Simulation summary

According to DFT-PBEsol, Rb5KAsBi (P3m1, #156) has an electronic DOS in a window of about ±0.4 eV centered on the Fermi energy of 0.782 states/eV per atom and a mixing energy relative to K6AsBi and Rb6AsBi in the P-6m2 structure of 6.118 meV/atom.
At the DFT-PBEsol level, La6Te3SeS2 (C2/m, #12) shows an electronic DOS in a window of about ±0.4 eV centered on the Fermi energy of 0.509 states/eV per atom.
According to DFT-r2SCAN, Na substituting for Sr in cubic perovskite SrFeO3 (Pm-3m) (1 in 7) has an electronic DOS in a window of about ±0.4 eV centered on the Fermi energy of 0.163 states/eV per atom, a spin polarisation in the vicinity of the Fermi level of 7.08 %, a total magnetization of the cell of 26.7 μB and a maximum spin magnetic moment on a single atom of 3.238 μB.
According to DFT-HSE06, the neutral Ni_{La} defect in La2PdNi3Ga4 (P-4m2, #115) (30-atom cell) has an electronic DOS in a window of about ±0.4 eV centered on the Fermi energy of 0.508 states/eV per atom.
At the DFT-HSE06 level, W substituting for Ru in RuB (P-6m2) (1 in 18) shows an electronic DOS in a window of about ±0.4 eV centered on the Fermi energy of 0.213 states/eV per atom.
According to rev-vdW-DF2, the Ga_{Zn} defect in VIr2Zn (P4/mmm, #123) (1 in 8) has an electronic DOS in a window of about ±0.4 eV centered on the Fermi energy of 0.724 states/eV per atom.
According to DFT-r2SCAN, NbCoP (Pnma, #62) has an electronic DOS in a window of about ±0.4 eV centered on the Fermi energy of 0.686 states/eV per atom.
At the vdW-DF3-opt1 level, CaAuAl (P31m, #157) shows an electronic DOS in a window of about ±0.4 eV centered on the Fermi energy of 0.543 states/eV per atom.